## reaction Rh(CH3CH(CH2)CH3)F* → Rh(CH3CH(CH2)CH3)* + F* on Al/Rh-terminated RhAl(110)
rev-vdW-DF2 results
remark: this method puts whole depositions too far uphill
energy change of the surface reaction, each species adsorbed on its own: -0.33 eV

## pristine Ru(0001), reaction Si(nPr)Cl3 → SiC3H7* + Cl* + Cl* + Cl* (Si(nPr)Cl3 = trichloro(propyl)silane), surface cell area 1.01 nm²
optB88-vdW//r²SCAN+rVV10 results
remark: not checked against measurements
adsorbed-product state energy with respect to the isolated reactants (with annealing of the surface): -3.92 eV